r2SCAN-L run on intermetallic Mo₂CoAg (Pmm2, #25) finished: D(E) averaged from about 0.2 eV below to about 0.2 eV above EF = 0.884 states/eV per atom, Fermi velocity averaged over the Fermi surface = 3.122 10⁵ m/s
LDA run on intermetallic YHf₂Al₄ (I4/mmm, #139), +1.6% (001) biaxial strain finished: D(E) averaged from about 0.2 eV below to about 0.2 eV above EF = 0.875 states/eV per atom
OFR2 run on TaMo₂Si₂C₅ (P3m1, #156) finished: D(E) averaged from about 0.2 eV below to about 0.2 eV above EF = 0.469 states/eV per atom
HISS run on intermetallic Ti₂Cu₃ (I4/mmm, #139), +1% (001) biaxial strain finished: D(E) averaged from about 0.2 eV below to about 0.2 eV above EF = 0.357 states/eV per atom, spin polarization near EF = -13.13 %
WC run on intermetallic TiNbCo₆ (Fm3̄m, #225) finished: D(E) averaged from about 0.2 eV below to about 0.2 eV above EF = 1.150 states/eV per atom
WC run on Al finished: D(E) averaged from about 0.2 eV below to about 0.2 eV above EF = 0.386 states/eV per atom, Fermi velocity averaged over the Fermi surface = 14.88 10⁵ m/s
LDA run on PtNb₂S₆ (platinum niobium sulfide) (C2/m, #12), P = 2 GPa finished: D(E) averaged from about 0.2 eV below to about 0.2 eV above EF = 0.177 states/eV per atom
LDA run on Rb₂TlAuH₆ (rubidium thallium gold hydride) (Fm3̄m, #225) finished: D(E) averaged from about 0.2 eV below to about 0.2 eV above EF = 0.181 states/eV per atom
TASK run on NaLi₂CrO₄ (sodium lithium chromium oxide) (I4̄2m, #121), P = 7.5 GPa finished: D(E) averaged from about 0.2 eV below to about 0.2 eV above EF = 0.503 states/eV per atom, spin polarization near EF = 100 %, largest on-site spin moment = 1.112 μB
BEEF-vdW run on intermetallic Ta₃Cr₂ (I4/mmm, #139), +1.2% (001) biaxial strain finished: D(E) averaged from about 0.2 eV below to about 0.2 eV above EF = 1.221 states/eV per atom, E_strained − E_unstrained = 4.413 meV per atom, avg. in-plane stress (+ = tension) = 3.920 GPa
HSE run on intermetallic NbMn₄Co (F4̄3m, #216) (remark: doubtful: the cell isn't fully relaxed) finished: D(E) averaged from about 0.2 eV below to about 0.2 eV above EF = 0.566 states/eV per atom, spin polarization near EF = -8.60 %, largest on-site spin moment = 4.001 μB
r²SCAN run on gamma-ZrH, +0.8% (001) biaxial strain (remark: doubtful) finished: D(E) averaged from about 0.2 eV below to about 0.2 eV above EF = 0.438 states/eV per atom, Fermi velocity averaged over the Fermi surface = 3.466 10⁵ m/s
r²SCAN run on intermetallic Mg₄RhHg₂Ag (R3̄m, #166) finished: D(E) averaged from about 0.2 eV below to about 0.2 eV above EF = 0.322 states/eV per atom
GGA-PBEsol run on intermetallic SrLaSn₄ (P2/m, #10) (remark: doubtful) finished: D(E) averaged from about 0.2 eV below to about 0.2 eV above EF = 0.508 states/eV per atom
HSE run on AgSbO₂ (R3̄m, #166) finished: D(E) averaged from about 0.2 eV below to about 0.2 eV above EF = 0.207 states/eV per atom, Fermi velocity averaged over the Fermi surface = 3.503 10⁵ m/s, second-order elastic constant C11 = 75.24 GPa, second-order elastic constant C12 = 55.65 GPa, second-order elastic constant C13 = 56.79 GPa, second-order elastic constant C33 = 217.2 GPa
GGA-PBEsol run on Y₂PN₂ (I4/mmm, #139), constrained to the U₂PN₂ lattice finished: D(E) averaged from about 0.2 eV below to about 0.2 eV above EF = 0.969 states/eV per atom, second-order elastic constant C11 = -5.00 GPa, second-order elastic constant C12 = 131.6 GPa, second-order elastic constant C13 = 178.1 GPa, second-order elastic constant C33 = 81.91 GPa, second-order elastic constant C44 = 21.16 GPa
AM05 run on TcPt₃O₆ (technetium platinum oxide) (Cmmm, #65), +3% (010) biaxial strain (remark: doubtful: the result may owe much to the strain of another method's geometry) finished: D(E) averaged from about 0.2 eV below to about 0.2 eV above EF = 0.438 states/eV per atom
rSCAN run on WP2 (Cmc21) finished: D(E) averaged from about 0.2 eV below to about 0.2 eV above EF = 0.166 states/eV per atom
LDA run on Bi₂AsS (R3̄m, #166) finished: D(E) averaged from about 0.2 eV below to about 0.2 eV above EF = 0.505 states/eV per atom, Fermi velocity averaged over the Fermi surface = 8.525 10⁵ m/s
r²SCAN run on Mg2ZrCu4Ge (P4/mmm) finished: D(E) averaged from about 0.2 eV below to about 0.2 eV above EF = 0.361 states/eV per atom
MS-B86bl run on intermetallic LuNiGa₅ (P4/mmm, #123), +1.5% (001) biaxial strain finished: D(E) averaged from about 0.2 eV below to about 0.2 eV above EF = 0.358 states/eV per atom
SOGGA run on GeSSe (P2, #3) finished: D(E) averaged from about 0.2 eV below to about 0.2 eV above EF = 0.067 states/eV per atom
TM run on V6O (P-31m) finished: D(E) averaged from about 0.2 eV below to about 0.2 eV above EF = 1.430 states/eV per atom
BEEF-vdW run on LaLiIn5 (P4/mmm) finished: D(E) averaged from about 0.2 eV below to about 0.2 eV above EF = 0.472 states/eV per atom